Calculations on orthorhombic ordered Hf$_{0.5}$Zr$_{0.5}$PS [Imm2] (lattice fixed to that of HfZrAs$_{2}$S$_{2}$) with PET-MAD-S 1.6 (machine-learned potential) yield a lowest optical phonon at the zone centre (negative if imaginary) of 99.98 cm⁻¹.
With DFT-PBEsol, we obtain for monoclinic TaNbAsN [Pc] a computed band gap of 0.00 eV.
With optB88-vdW, we obtain for monoclinic intermetallic CoPt$_{2}$Ni [C2/m] a computed band gap of 0.00 eV.
With mBEEF, we obtain for tetragonal intermetallic Y$_{4}$ZnGa$_{3}$ [P4/mmm] a computed band gap of 0.00 eV.